First-principles data

compound  space group  case  method  remark  cubic-to-harmonic force ratio in percent at classical thermal displacements  % of heat-carrying phonon scattering from 4ph processes  100 × κ_C/(κ_P + κ_C)
Heusler Co₂FeSi  -  calculated at 600 K  DFT-r2SCAN  -  19  16  2
6H-perovskite Ba₃ZrIr₂O₉  -  calculated at 600 K  DFT-r2SCAN  -  22  12  19
trigonal Ti₃SeCl₇  P3, no. 143  calculated at 600 K  r²SCAN+U+rVV10  -  27  13  15
monoclinic Ca₂TeO₅  C2/c, no. 15  calculated at 300 K  DFT-r2SCAN  -  14  6  9
BiGaRuO6  P42nm  at 600 K  DFT-r2SCAN  -  19  8  11
Ca2Bi  I4/mmm  at 600 K  r²SCAN+rVV10  -  25  12  10
rhombohedral ScCrN₂  R3̄m, no. 166  calculated at 300 K  DFT-r2SCAN  -  11  4  0.00
orthorhombic Y₃InO₆  Cmc2₁, no. 36  calculated at 300 K  DFT-r2SCAN  -  16  9  13
monoclinic FeGe  C2/m, no. 12  calculated at 600 K  DFT-r2SCAN  -  25  12  17
SrCaO2  R-3m  at 300 K  DFT-r2SCAN  -  15  7  2
orthorhombic Ba₃TaAs₃O  Pnma, no. 62  calculated at 600 K  r²SCAN+rVV10  -  25  10  15
4H-Ag  -  calculated at 300 K  DFT-r2SCAN  -  25  20  5
monoclinic ZnP₂S₆  C2/c, no. 15  calculated at 300 K  DFT-r2SCAN  -  17  12  6
orthorhombic BaThBr₆  Pmma, no. 51  calculated at 300 K  r²SCAN+rVV10  -  18  6  19
triclinic CuMn₂(PO₄)₂  P1̄, no. 2  calculated at 300 K  r²SCAN+U  -  14  8  4
rhombohedral Rb₂K₂BeAs₂  R3̄m, no. 166  calculated at 300 K  r²SCAN+rVV10  -  25  17  10
majindeite (Mg₂Mo₃O₈)  -  calculated at 300 K  r²SCAN+U  -  12  2  2
Ca2InSbO6  P21/c  at 300 K  DFT-r2SCAN  -  15  13  11
α-PbO2-type GeO2  Pbcn  at 600 K  DFT-r2SCAN  -  15  4  6
monoclinic CaTa₂O₆  C2/m, no. 12  calculated at 300 K  DFT-r2SCAN  -  14  5  4
orthorhombic Sr₃AlAs₃  Cmce, no. 64  calculated at 600 K  r²SCAN+rVV10  -  27  11  26
monoclinic InIrO₄  P2₁/c, no. 14  calculated at 300 K  DFT-r2SCAN  -  14  5  1
EuMoO4F  P21/c  at 300 K  DFT-r2SCAN  -  15  20  15
LiNbO3-type PbZnO₃  -  calculated at 300 K  DFT-r2SCAN  -  17  10  6
Sc2GeO5  C2/c  at 300 K  DFT-r2SCAN  -  15  3  8
rhombohedral ordered In₀.₅Al₀.₅O  R3̄m, no. 166  calculated at 300 K  DFT-r2SCAN  These force constants put the top of the spectrum at 704 cm⁻¹, where frozen waves give 798, so the fit is doubtful  13  10  0.00
K3Cu3P2  R-3m  at 300 K  DFT-r2SCAN  -  25  26  15
β-Sr₂SiO₄  -  calculated at 600 K  DFT-r2SCAN  -  21  20  46
orthorhombic Cs₂MnSe₂  Ibam, no. 72  calculated at 300 K  r²SCAN+rVV10  -  26  11  12
Ba2BiInS5  Cmc21  at 600 K  r²SCAN+rVV10  -  30  15  24
orthorhombic Y₂Te₃  Fddd, no. 70  calculated at 600 K  r²SCAN+rVV10  -  27  10  14
chalcopyrite CdSiSb₂  -  calculated at 600 K  r²SCAN+rVV10  -  26  31  4